First-principles data

r²SCAN+rVV10 gives a single W adatom on Mo(110) with Ti in a quarter of its top layer (remark: this method missed its lab check on metal adatoms; the added element's arrangement is assumed) an E$_{ads}$ (vs. isolated atom, negative = bound) of -6.484 eV.
RPBE predicts that a single W adatom on Cu(111) with Ti in a quarter of its top layer (remark: the same calculation in r2SCAN+rVV10 missed its lab check on metal adatoms; the adatom is metastable, as it's lower once it enters or rearranges the surface; the added element's arrangement is assumed) has an E$_{ads}$ (vs. isolated atom, negative = bound) of -3.542 eV.
DFT (PBEsol) gives a Cl adatom on Pt(100) (remark: not checked against measurements) an E$_{ads}$ (vs. isolated atom, negative = bound) of -3.527 eV.
RPBE predicts that a single Mn adatom on Au(111) under 1.5% of biaxial tension (remark: the same calculation in r2SCAN+rVV10 missed its lab check on metal adatoms) has an E$_{ads}$ (vs. isolated atom, negative = bound) of -2.264 eV.
r²SCAN+rVV10 gives a single Cr adatom on Rh(111) (remark: this method missed its lab check on metal adatoms; functionals disagree on its spin; the slab's magnetism may be an artefact) an E$_{ads}$ (vs. isolated atom, negative = bound) of -3.236 eV.
rev-vdW-DF2 predicts that a single W adatom on clean TaC(100) (remark: the same calculation in r2SCAN+rVV10 missed its lab check on metal adatoms) has an E$_{ads}$ (vs. isolated atom, negative = bound) of -4.984 eV.
RPBE gives a single Ni adatom on Ru(0001) with both in-plane lattice constants reduced by 3% (remark: the same calculation in r2SCAN+rVV10 missed its lab check on metal adatoms) an E$_{ads}$ (vs. isolated atom, negative = bound) of -3.531 eV.
r²SCAN+rVV10 predicts that a lone W adatom on Al(111) with W substituting for one in four surface-layer atoms (remark: this method missed its lab check on metal adatoms; the adatom is partly embedded, or the surface buckles under it; the added element's arrangement is assumed) has an E$_{ads}$ (vs. isolated atom, negative = bound) of -5.144 eV.